6-layer WSe2 in AbA BcB CaC BcB AbA BcB stacking (sites lettered from the bottom, anions in capitals) was studied in HSE06 on r2SCAN+rVV10 geometries (remark: not checked against measurements), where its ⟨φ⟩_2 − ⟨φ⟩_1 (layer averages of the electrostatic potential at the atoms, numbered from the lowest layer) equals -38.3 mV, its ⟨φ⟩_3 − ⟨φ⟩_2 (layer averages of the electrostatic potential at the atoms, numbered from the lowest layer) equals -45.2 mV, its ⟨φ⟩_4 − ⟨φ⟩_3 (layer averages of the electrostatic potential at the atoms, numbered from the lowest layer) equals 45.2 mV, its ⟨φ⟩_5 − ⟨φ⟩_4 (layer averages of the electrostatic potential at the atoms, numbered from the lowest layer) equals 45.4 mV and its ⟨φ⟩_6 − ⟨φ⟩_5 (layer averages of the electrostatic potential at the atoms, numbered from the lowest layer) equals -52.1 mV.
interstitial O near the Si2N2O/Si(001) interface (0.6 Å into the Si from interface 2, bonded to 2 Si at charge 0, bonded to 2 Si at charge -2) was studied in HSE (remark: one site in one model; one charge is only metastable; the defect moves or rebonds away from this site; this method missed its lab check), where its 0/-1 trap level above the silicon valence band edge equals 4.18 eV, its separation of the Si conduction-band bottom from the 0/-1 charge-state transition level, E_CBM − ε equals -3.05 eV, its Et − Ev (0/-1), a-Si2N2O equals 5.89 eV and its thermodynamic transition level (0/-1), energy below the conduction band minimum of amorphous Si2N2O equals -0.88 eV.
Within DD-PBE0 on HSE06 geometries, the Va_Ga-In_Ga associate in wurtzite gallium nitride in #186 (charge -2, spin 1/2, about Cs symmetry, nucleus: In with 4 N at 2.07 to 2.17 Å, part of the defect, 2.07 Å from the atom with the most spin) (remark: the isotropic part lacks core polarization) is found to have an indium-115 isotropic HFC constant of -152 MHz and a ¹¹⁵In anisotropic HF coupling A_aniso (A∥ = A_iso + 2A_aniso) of -2.73 MHz.
Within HSE06 (relaxed in HSE06), one N atom replacing one O atom in amorphous Ga-Zn oxide (Ga:Zn atomic ratio 2:1) (at an O site originally bonded to Ga at 1.94 Å, Zn at 1.97 Å, Zn at 1.98 Å, Ga at 2.13 Å) (remark: a learned potential made the glass; not checked against measurements, and a related check on crystals missed; one site in one model; includes a lasting rearrangement of the glass) is found to have an effective correlation energy U of -0.81 eV.
Within r2SCAN+rVV10, the etch step (*GeH)(*Si)2Si(OH) + HF(g) + H2O(g) → (*GeH)(*Si)SiF(OH) + *SiH + H2O(g) (HF breaking the Si-Si back bond, with H2O as the proton's relay) on Si0.5Ge0.5(100) with Si–OH and Ge–H on every dimer, alternating between the two sides of the row (at the Si that starts bonded to O at 1.66, Si at 2.35, Si at 2.36 and Ge at 2.47 Å, whose 2.35 Å bond breaks, 1.22 nm² cell) (remark: one random arrangement of the alloy; other bonds change too) is found to have a ZPE correction to the activation energy from the adsorbed state of -0.13 eV, a transition-state ZPVE relative to that of the separated reactants of 0.06 eV and a zero-point correction ΔE_ZPE to the energy of reaction from isolated reactants to isolated products of 0.03 eV.
Within RPBE on r2SCAN geometries, Ga migration by the vacancy mechanism in VN in P-6m2 (on V's site, paired with a vacancy of V) (remark: not checked against measurements; a structure wasn't relaxed in its final electronic state) is found to have a solute–vacancy binding enthalpy at 0 K (positive when the pair is bound) of 0.53 eV.
The Ge_Ga-Ca_Ga associate in β-gallium oxide in #12 (charge +1, spin 1/2, on the Ga site with 4 O at a mean 1.84 Å and the Ga site with 6 O at a mean 2.00 Å, about C1 symmetry, nucleus: Ga with 6 O at 1.93 to 2.07 Å, 2.07 Å from the atom with the most spin) was studied in DD-PBE0 on HSE06 geometries, where its ⁶⁹Ga quadrupole coupling constant equals 15.1 MHz and its Voronoi spin population of the atom equals -0.005 electrons.
Within r²SCAN, NbAl3 (niobium trialuminide) in #139 (D022 structure, in shear on (001) along [010], other stresses relaxed) (remark: past the first instability in r2SCAN) is found to have a minimum eigenvalue of the acoustic tensor at 24.5% shear strain of 17.1 GPa and a minimum eigenvalue of the acoustic tensor at 28% shear strain of 7.6 GPa.
Within r2SCAN on HSE06 geometries, the Si_Zr-C_O associate in monoclinic zirconia (charge -1, spin 1/2, on the O site with 4 Zr at a mean 2.21 Å, about C1 symmetry, nucleus: Si with 3 O at 1.66 to 1.73 Å and 1 C at 1.86 Å, part of the defect, 1.86 Å from the atom with the most spin) (remark: this charge is never the stable one; the isotropic part lacks core polarization) is found to have a ²⁹Si a_iso of 44.4 MHz and an anisotropic HF interaction constant b for ²⁹Si (defined by A∥ = a + 2b) of -1.48 MHz.
Pt impurity at the (11-21) symmetric tilt boundary with [1-100] tilt axis in hexagonal close-packed Ru (one solute atom per 0.84 nm²) was studied in r²SCAN (remark: only its sign was checked against measurements; the host has moments that may be an artifact), where its Rice-Wang ΔW_sep per solute, most favorable free-surface site on either side of the fracture (< 0 embrittling) equals -0.72 eV and its Δ(2γ_int), solute at its most stable site on either fracture surface equals -0.14 J m-2.
Within CCSD(T)//ωB97X-D3(BJ), the gas-phase dissociation GaCl3(NHMe2) → GaCl2(NHMe2) + Cl (remark: not checked against measurements) is found to have a bond dissociation energy D_0 of 4.59 eV.
Ag on Ga's site in zinc-blende GaAs in F-43m (net spin 2 μB at charge 0 and 1 μB at charge -1) was studied in HISS (remark: such barriers missed their lab check, and real ones can be far lower), where its Marcus barrier for valence-band hole capture by the -1 charge state equals 0.13 eV.
Within r2SCAN+rVV10, a top Al atom (originally bonded to 3 F and 3 O) carrying 1 THF on fluorinated α-Al2O3(0001) with 10.2 F/nm² (in a rebuilt form of the surface, 1.37 nm² cell) (remark: the surface has many rebuilt forms, and lower ones may exist) is found to have a Bader net atomic charge (NAC) of Al of 2.61 e, a Q_Bader(ligands, total) of 0.05 e, a displacement of the Al atom away from the surface of 0.06 Å, a shortest surface bond of the Al atom of 1.78 Å and a number of surface atoms still bonded to the Al atom of 5.
gaseous Ni(CH3CH(CH3)O)(tmeda)Cl (tmeda: tetramethylethylenediamine) was studied in ωB97M-V//ωB97X-D3(BJ), where its spin-state splitting (singlet minus triplet) equals 40.5 kJ mol⁻¹.
the elementary step HCOOH* → COOH* + H* on CO-covered Mo(110) with 10.7 preadsorbed CO per nm² (1.12 nm² cell) was studied in optB88-vdW//rev-vdW-DF2 (remark: the same calculation in rev-vdW-DF2 missed its lab check on clean surfaces' barriers; the barrier may be too high, as the path starts above the reactants' lowest state; any barrier to entering the layer is left out), where its apparent activation energy relative to the gas-phase reactant equals 0.34 eV.
The band of the Si-O stretch of O bonded to Hf and Si (mixed with the Hf-O stretch of O bonded to Hf and Si; one mode per cell) at the reacting site after the step O-Hf(C5H5)(NMe2)2* → O-HfH(C5H5)(NMe2)* + MeN=CH2 (earlier: HfCp(NMe2)3 binds at O-H and loses NMe2 as HNMe2) on α-cristobalite SiO2(101) with 4.9 single silanols per nm² (1.6 nm² cell) was studied in GGA-PBEsol (remark: not checked against measurements; the product may have lower forms; rough, from few k-points), where its IR intensity per cell summed over both in-plane directions equals 150 km/mol.
The Va_Zr-Ta_Hf associate in ordered Hf0.5Zr0.5O2 in #7 (an ordered alloy, in its lowest form at each charge) was studied in HSE (remark: not checked against measurements), where its algebraically smallest eigenvalue of Pij, the elastic dipole tensor, in the -3 charge state with EF at the valence-band edge (positive if the crystal expands) equals 0.9 eV, its middle of the three eigenvalues of the elastic dipole P, charge state q = -3, Fermi level pinned at the VBM, P > 0 for expansion equals 12.0 eV and its P_max(q = -3, EF = E_VBM), largest eigenvalue of the elastic dipole tensor (positive = expansion) equals 13.7 eV.
Within rev-vdW-DF2, an ordered monolayer of the sulfonic acid C10H5F17O3S (R-SO3H → RSO3* + ½ H2, R = 1H,1H,2H,2H-perfluorodecyl) on bare (110) surface of RuAl (2.28 molecules per nm², 2 per cell) (remark: this kind of calculation missed its lab check; r2SCAN+rVV10's magnetism here may be an artefact; such tilts were far too large) is found to have an average chain tilt angle with respect to the surface normal of 56 degrees.
Within r²SCAN, the 12.7°/[110] asymmetric tilt boundary joining the (-6 6 7) plane of one grain to the (-7 7 5) plane of the other in CsCl-type NiAl (remark: not checked against measurements) is found to have a grain-boundary energy γGB of 1.15 J m-2.
The N_C-Al_C associate in cubic diamond (carbon) (charge -1, spin 1/2, about Cs symmetry, nucleus: C with 3 C at 1.49 to 1.50 Å, with the most spin) was studied in DD-PBE0 on HSE06 geometries, where its A_iso(¹³C) equals 179 MHz, its dipolar part of the ¹³C hyperfine interaction, (A∥ − A_iso)/2 equals 61.4 MHz and its Voronoi spin population of the atom equals 0.516 electrons.
Within r²SCAN, Al3 Ni2 in #164 (D513 structure, in tension along [10-10], other stresses relaxed) is found to have a transverse strain along [-12-10] at 15% tensile strain of -5.6 %, a transverse strain along [-12-10] at 17.5% tensile strain of -6.8 %, a transverse strain along [-12-10] at 20% tensile strain of -8.2 % and a transverse strain along [-12-10] at 22.5% tensile strain of -9.9 %.
Within r2SCAN+rVV10 on rescaled r2SCAN geometries, the V_N–C complex in N5 Ta4 in #87 (the lowest of the inequivalent N sites) (remark: not checked against measurements) is found to have a log10 of the vacancy-to-host-atom ratio at which half of the carbon is trapped at 100 °C of -62.4, a log10 of the vacancy-to-host-atom ratio at which half of the carbon is trapped at 400 °C of -34.8 and a log10 of the vacancy-to-host-atom ratio at which half of the carbon is trapped at 800 °C of -22.0.
Within r²SCAN, a Zn atom (bonded to 4 O; 3.25 Å from the defect) at an O vacancy holding two H (charge 0; as two H on metals; the missing O was bonded to 2 In and 2 Zn; nearest metals In at 2.2 Å, In at 2.2 Å, Zn at 2.4 Å, Zn at 3.1 Å and Zn at 3.1 Å) in a-InGaZnO (In:Ga:Zn = 2:1:3) (remark: such values missed their lab check; a learned potential made the glass) is found to have a QCC C_Q for Zn-67 of 30.1 MHz and a quadrupole asymmetry parameter η of 0.19.
The N_O defect in argutite (germanium dioxide) (charge -1, C2v symmetry) was studied in RPBE at r2SCAN's lattice, where its average distance between the defect N atom and 3 neighboring Ge atoms equals 1.816 Å.